First-principles data

When Bi$_4$Pb$_3$Pd$_3$ (P4/m, No. 83) (slab: large) is calculated with r2SCAN meta-GGA (remark: +1.09 eV on another face), the adsorption energy of H less that of CO by r2SCAN is 1.38 eV.